DFT results

r2SCAN with semicore states predicts that a Zn atom (bonded to 4 O at 1.88 to 2.47 Å) in amorphous InGaZnO₄ quenched at 270 K/ps (melt-quench model no. 3, without defects) (remark: such values missed their lab check; a learned potential made the glass) has a quadrupole coupling C_Q of ⁶⁷Zn of 46.8 MHz.